Computed values

* AlLa₃Mg, (001) slab, about 11 Å thick ({110} on the underlying tetragonal axes): HSE06 hybrid DFT work function Φ 3.2 eV
* IrCoNi2Al4 in I4mm, (100) surface, 10.0 Å film: vdW-DF-cx work function Φ 4.8 eV
* FeNi₃ in P4/mmm, (110) slab, 7.0 Å film: HSE12s (remark: doubtful) work function Φ 4.0 eV
* CuY₂Mg₂ in Ibam, (100) slab, 9.5 Å film: GGA-PBEsol work function Φ 3.2 eV
* V4SnC2Se in P-6m2, (11-20) surface, 7.7 Å film: SOGGA work function Φ 4.3 eV
* MnCo2Ga3 in P4/mmm, (110) surface, 7.8 Å film: GGA-PBEsol work function Φ 4.8 eV
* SnCu₃, (001) slab, about 10 Å thick: GGA-PBEsol work function Φ 4.4 eV
* Pd₂LaBaP₂ in P3̄m1, (112̄0) slab, 8.4 Å film: GGA-PBEsol work function Φ 3.5 eV
* SnAgSc in P6₃mc, (101̄0) slab, 11.8 Å film: TASK work function Φ 4.1 eV
* ZnCuPtTa in F4̄3m, (110) slab, 17.4 Å film: OFR2 work function Φ 4.6 eV
* AlIr₄ in I4/m, (001) slab, 9.6 Å film: GGA-PBEsol work function Φ 5.4 eV
* NiPt₅, (010) slab, about 12 Å thick, with Cu for the outermost Pt: vdW-DF2 work function Φ 4.8 eV